Simulation summary

formula, system, method, remark, stable charge across the gap of Ge [e]
interstitial H near the interface of pseudomorphic Ge on Si(001), "0.0 Å into the Si from interface 1, bonded to 1 Ge + 1 Si at charge +1, bonded to 1 Si at charge -1", r2SCAN meta-GGA, one site in one model; shallow levels aren't counted, -1